First-principles data

We ran PBEsol on C2InPdTi4 in P-6m2 and found that its lowest zone-center optical phonon frequency (negative if imaginary) is 58.19 cm⁻¹, its phonon resistivity ρ_ph perpendicular to c at T = 300 K is 38.64 μΩ·cm, its phonon-limited resistivity along the c axis at 300 K is 146.8 μΩ·cm, its dimensionless electron–phonon coupling λ_el-ph is 0.705 and its electronic mean free path at T = 300 K is 3.646 nm.
When GeLiNiSc in F-43m is calculated with mBEEF, the hole effective mass (harmonic mean over directions) is 0.340 m_e.
When ZrIn2Ga in I4/mmm is calculated with PBEsol, the E_form is -0.39 eV per atom.
When Mg4SnTe5 in Immm is calculated with r²SCAN, the mean atomic volume is 27.7 Å³/atom.